{"formula": "wurtzite magnesium telluride", "measured": "band gap 3.49 eV (β, wurtzite, direct)", "xc": "DFT-HSE06", "calculated band gap [eV]": 3.3}
{"formula": "chalcopyrite copper gallium disulfide", "case": "-1.5% biaxial strain in the (001) plane", "measured": "unstrained CuGaS2 (chalcopyrite, I-42d): band gap 2.43 eV (300 K)", "xc": "evGW0@PBEsol", "calculated band gap [eV]": 1.9}
{"formula": "RbTaF6", "sg": "Fm-3m", "case": "+1% uniaxial strain along [111]", "xc": "vdW-DF-C09", "calculated band gap [eV]": 6.6}
{"formula": "orthorhombic BeMgCd2Te2Se2", "sg": "Cmm2", "xc": "DFT-PBEsol", "calculated band gap [eV]": 1.1}